First-principles data

r²SCAN, from the optical spectrum gives Ti₅Te₄ in I4/m, No. 87 a plasma energy of the free electrons of 1.04 eV. r²SCAN, from the optical spectrum predicts that Heusler Cu₂HfAl in Fm3̄m, No. 225 has a plasma energy of the free electrons of 5.82 eV. r²SCAN, from the optical spectrum gives Ti₃VC₄ in R3̄m, No. 166 a plasma energy of the free electrons of 3.59 eV. r²SCAN, from the optical spectrum predicts that MoGeSi in P4/nmm, No. 129 has a plasma energy of the free electrons of 2.53 eV. r²SCAN+rVV10, from the optical spectrum predicts that HgSnSe in Cmme has a plasma energy of the free electrons of 3.43 eV. r²SCAN, from the optical spectrum gives tetragonal Nb₃Si a plasma energy of the free electrons of 1.99 eV. r²SCAN, from the optical spectrum gives HfNbC2 in R-3m (wavelength: 633, thickness: 10) a plasma energy of the free electrons of 5.85 eV. r²SCAN, from the optical spectrum gives Fe₇Ni₃ in P4/mmm, No. 123 a plasma energy of the free electrons of 6.67 eV. r²SCAN, from the optical spectrum predicts that Sr2Zn3Ge in Pmm2 (wavelength: 633, thickness: 10) has a plasma energy of the free electrons of 4.07 eV. r²SCAN, from the optical spectrum gives Ba2ScO4 in I4/mmm a plasma energy of the free electrons of 1.43 eV. r²SCAN+rVV10, from the optical spectrum gives Ta₅Ge₃B in P6₃/mcm, No. 193 a plasma energy of the free electrons of 3.75 eV. r²SCAN, from the optical spectrum gives L12 TiZn₃ a plasma energy of the free electrons of 3.85 eV. r²SCAN, from the optical spectrum predicts that Mg₂PdIn₂ in I4/mmm, No. 139 has a plasma energy of the free electrons of 8.04 eV. r²SCAN, from the optical spectrum gives A15 Nb₃Ga in Pm3̄n, No. 223 a plasma energy of the free electrons of 4.57 eV. r²SCAN, from the optical spectrum predicts that W₄Ni₂C in Fd3̄m, No. 227 has a plasma energy of the free electrons of 3.66 eV. r²SCAN+rVV10, from the optical spectrum gives HoSe₂ in P4/nmm, No. 129 a plasma energy of the free electrons of 5.54 eV.